| compound | space group | case | theory | result |
|---|---|---|---|---|
| ZnInPTe | P3m1, No. 156 | - | HSE06 | computed minimum direct band gap 1.29 eV |
| PtHg | P4/n | - | r2SCAN | compression modulus 69 GPa |
| Ti$_2$Ga$_2$N | P6$_3$/mmc, No. 194 | - | r2SCAN | density 5.86 g/cc; formation energy with respect to competing phases 53 meV atom⁻¹; atomization energy per atom 5.00 eV per atom; electronic density of states at the Fermi level N(E$_F$) 0.53 per eV per atom |
| Mg3Mn2Ge2Te7 | P3m1 | - | r2SCAN | density 4.61 g/cc; formation energy with respect to competing phases 53 meV atom⁻¹; atomization energy per atom 3.11 eV per atom |
| Na$_3$Os$_2$Sb$_5$ | Pc, No. 7 | nonmagnetic calculation | r2SCAN | volume per atom 23.8 A^3/atom |
| CuPN$_2$ (1 0 2) | I$\bar{4}$2d, No. 122 | - | r2SCAN | work function φ 5.50 eV |
| Al$_2$C | P$\bar{3}$m1, No. 164 | - | r2SCAN | volume per atom 13.1 A^3/atom |
| TiTl$_2$ | C2/m, No. 12 | double counting: fixed, bands: r2scan, kelvin: 600 | r2SCAN+DMFT at 600 K with a fixed double counting | proportion of states on the magnetic ions at the poorer edge of the DMFT band gap, defined as 0 if the gap is absent or set by a broad band 0.00 % |
| CrHfNSe$_2$ | P$\bar{3}$m1, No. 164 | - | r2SCAN+rVV10 | volume per atom 17.7 A^3/atom |
| Cu$_2$P$_4$S$_{11}$ | C2, No. 5 | - | r2SCAN | shear elastic modulus 20 GPa; tensile modulus 48 GPa |
| Li$_2$TiF$_6$ | P$\bar{3}$1c, No. 163 | - | HSE06 | computed minimum direct band gap 7.12 eV |
| CsHgBi | P2$_1$/m, No. 11 | - | r2SCAN | volume per atom 46.8 A^3/atom |
| Y2Fe3Ru | R-3m | - | PBEsol | volume per atom 15.8 A^3/atom |
| Ti2PN | P63/mmc | - | r2SCAN+rVV10 | volume per atom 12.1 A^3/atom |
| LaSi$_2$N$_3$ | P2$_1$/c, No. 14 | nonmagnetic calculation | r2SCAN | formation energy -1.36 eV per atom |
| Ag$_2$GaIO$_6$ | R$\bar{3}$, No. 148 | - | r2SCAN+rVV10 | net magnetic moment μ 0.00 Bohr magnetons per atom |